| formula | system | method | remark | result |
|---|---|---|---|---|
| Si0.5Ge0.5(100)-(2×1), with one Cl on each dimer atom | etch step (*Si)2(*SiCl)GeCl + Cl(g) → Ge-Cl-Si, with the radical bridging the two atoms whose bond has parted (Cl• breaking the Ge-Si dimer bond, from the Ge side), at a site where one Ge atom starts bonded to Cl at 2.16, Si at 2.40, Si at 2.41, Si at 2.46 Å, 1.22 nm² cell | r2SCAN+rVV10 | its electronic state is in doubt; one random arrangement of the alloy; other bonds change too; without the halogen atom's spin-orbit coupling | ΔE<sub>ZPE</sub> for the reaction, from isolated reactants to product 0.04 eV |
| clean Si(001) 2×1 | reaction GeH3Cl(g) → GeH3* + Cl* (dissociative adsorption; the two halves go to facing atoms of two dimer rows) at whichever two nearby dimer atoms give the lowest path (bare Si and bare Si), A = 2.36 nm² per surface cell | r2SCAN+rVV10 | a state with two lone dangling bonds may have a lower, spin-polarized form | change in zero-point energy from the separated reactants to the product 0.03 eV |
| 4H-SiC(0001) that is otherwise covered with H | reaction Cl* + H* → HCl(g) (recombinative desorption) at two neighbouring top atoms (Si-Cl and Si-H), A = 0.98 nm² per surface cell | r2SCAN+rVV10 | its electronic state is in doubt | zero-point vibrational energy (ZPVE) correction to the reaction energy for forming the separated products -0.11 eV |
| aminated monoclinic HfO2(001), with 3.8 bridging NH2 and 3.8 bridging OH per nm² | etch step *Hf + *OH + HCl(g) + H2O(g) → *Hf-Cl + H2O(g) + H2O(g) (HCl turning OH into H2O, with H2O as the proton's relay), 1.06 nm² cell | r2SCAN+rVV10 | other bonds change too; the surface is metastable, as it has a lower form | zero-point energy correction to the reaction energy, from separated reactants to separated products 0.03 eV |
| pristine Ru(0001) surface | etch step HBr(g) → Br (on 3 Ru) + H (on 3 Ru) (HBr breaking its H-Br bond), surface area of 1.01 nm² per cell | r2SCAN+rVV10 | - | ΔE<sub>ZPE</sub> for the reaction, from isolated reactants to product 0.02 eV |
| amorphous Si<sub>3</sub>N<sub>4</sub> substrate covered with NH<sub>2</sub> at 4.3 per nm² and NH at 4.3 per nm² | etch step (*N)3SiF + HF(g) + NH3(g) → (*N)2SiF2 + *NH + NH3(g) (HF breaking the Si-N back bond, with NH3 as the proton's relay), site: Si, initial bonds: F 1.61 Å, N 1.74 Å, N 1.74 Å, N 1.75 Å, bond broken: 1.74 Å, cell area: 1.16 nm² | r2SCAN+rVV10 | its edge-sharing tetrahedra may be unusually reactive; one patch of a glass that a learned potential made; one site of one small amorphous model; the surface is metastable, as it has a lower form | zero-point energy correction to the reaction energy from separated reactants to separated products 0.13 eV |